With r²SCAN+U, we obtain for Cm2MoO6 (P2/c) an energy of formation of -2.98 eV per atom.
Calculations on Ru3BiSb5 (Pc) with r²SCAN+rVV10 yield a shear modulus of 86 GPa and a Young's modulus of 209 GPa.
With HSE06, we obtain for Ba₂SrIn₂O₆ (barium strontium indium oxide) (#139) (NSP calculation) a theoretical least direct gap of 3.07 eV and a density of 6.28 g/cm³.
With r²SCAN, we obtain for the (100) facet of CoLiC₄O₄ (#215) (NSP calculation) an ionization potential of 6.02 eV.
With the study of a defect (r²SCAN+rVV10, against HSE06's band edges), we obtain for a hydrogen interstitial in CdZn₂BeTe₄ (cadmium zinc beryllium telluride) (#82) a defect's formation energy in mid-gap, under the growth that favours it of 1.70 eV.
Calculations on the (101) facet of B33 zirconium cobalt with r²SCAN yield a work function of 3.94 eV.
Calculations on HgMoSe₂ (mercury molybdenum selenide) (#187) with HSE06 yield a theoretical band gap of 0.65 eV.
Calculations on the (101̄7) facet of Ta₄C₃ (tantalum carbide) (#160) with r²SCAN yield a surface energy of 2.59 J/m².
With r²SCAN, we obtain for Cr₂AgAs₂S₄ (#156) (remark: the magnetic order is undecided) a net moment of 0.62 μB per atom.
With HSE06, we obtain for Hf₂SnO₆ (hafnium tin oxide) (#136) an energy of formation of -2.94 eV per atom.
With DD-r²SCANH with spin-orbit coupling, we obtain for Bi₂YO₄I (#123) a theoretical band gap of 2.30 eV.
With HSE06, we obtain for HgBeTe2 (I-42d) a theoretical band gap of 1.91 eV.